Calculated properties

tetragonal vanadium tungsten antimonide (VWSb) (I4/mmm); r2SCAN+SOC; μ_orb of V (spins ∥ c) 0.011 Bohr magnetons
amorphous O₀.₆La₀.₂Al₀.₂, interstitial Cl, mean of the individual site values; r²SCAN (remark: the same calculation in HSE06 failed its lab check; a learned potential made the glass); (1-/0) level relative to the valence band maximum 0.34 eV
orthorhombic molybdenum digermanide (Pnma), electron transport; r2SCAN+SOC (remark: The undoped crystal's own electrons and holes change the coefficient by 10 μV/K or more up to 10²⁰ per cm³ at 300 K, up to 10²⁰ at 600 K and up to 10²¹ at 900 K, and the second set's often at heavier doping and lower temperature too. Those values, of which some even have their sign reversed, hang on the overlap, and on giving electrons and holes the same relaxation time); Seebeck coefficient at 300 K and a carrier concentration of 1e+19 cm⁻³ 3 μV/K
monoclinic P₂Te₂O₉ (Cc); r²SCAN; electron–LO-phonon coupling constant α_e 6.34
tetragonal Nb-Ir-Zn compound NbIr₂Zn (I4/mmm); r²SCAN; Ir quadrupolar coupling constant C_Q (absolute value) 206 MHz; maximum iridium nuclear quadrupole resonance (NQR) frequency 103 MHz; Zn quadrupolar coupling constant C_Q (absolute value) 0.122 MHz; maximum zinc nuclear quadrupole resonance (NQR) frequency 0.037 MHz
monoclinic CaH₂P₄O₁₂ (P2₁/c); r²SCAN; hole polaron coupling constant (Froehlich alpha) 10.4
CdZnTe₂(001) covered by MgCu₂; r2SCAN with HSE06 band edges (remark: this method failed its lab check); barrier height Φ_Bn 0.42 eV; barrier height Φ_Bp 1.06 eV
monolayer Bi2Te3 on Os(0001); r2SCAN+rVV10 with HSE06 band edges (remark: the sheet didn't stay whole; this method failed a lab check: a barrier's change between two contacts, against spectra); barrier height Φ_Bn -0.887 eV; barrier height Φ_Bp 1.325 eV
orthorhombic scandium manganese boride (ScMn₂B₆) (Immm); r2SCAN+SOC; magnetocrystalline anisotropy coefficient 0.22 MJ/m³
KCu(CO3)2 (R-3); r2SCAN shifted to the HSE06 gap; coefficient of direct absorption for 589 nm light 6.5 per μm
tetragonal Sr₂ScCrAsO₃ (P4/nmm); r²SCAN (remark: With all its spins parallel, the crystal lies 198 meV per spin above this order in r2SCAN, which is far more than in the model. So its spins don't follow the model, and none of these values can be relied on); asymptotic Curie temperature 473 K
interface between a-AlScO₃ and In₂AsP; r²SCAN (remark: a learned potential made the glass; this method failed its lab check); density of the dielectric 3.316 g/cc; ion-clamped dielectric constant of the insulator 3.418
monoclinic barium platinum silicide (Ba₂PtSi) (P2₁/m); r²SCAN; EFG V_zz (Pt) -48.4 ×10²¹ V/m²; Pt-site field-gradient asymmetry parameter 0.11
monoclinic Ni-Pd-Zn compound NiPd₃Zn (C2/c); r²SCAN; mean atoms-in-molecules (AIM) charge on Ni 0.29 e; mean atoms-in-molecules (AIM) charge on Pd -0.27 e; mean atoms-in-molecules (AIM) charge on Zn 0.53 e
tetragonal scandium manganese iron carbide (ScMnFeC₂) (I4̄m2); r2SCAN+SOC; μ_orb of Mn (spins ∥ c) 0.015 Bohr magnetons; μ_orb of Fe (spins ∥ c) 0.015 Bohr magnetons; orbital magnetic moment of scandium with spins along the a axis -0.005 Bohr magnetons; orbital magnetic moment of manganese with spins along the a axis 0.019 Bohr magnetons
tetragonal Ca-Sc-Hf-Ir compound CaScHfIr₂ (I4̄m2), Ir-193 Mossbauer data; r²SCAN; QS(Ir) -4.02 mm/s; EFG V_zz (Ir) -26.0 ×10²¹ V/m²; Ir-site field-gradient asymmetry parameter 0.06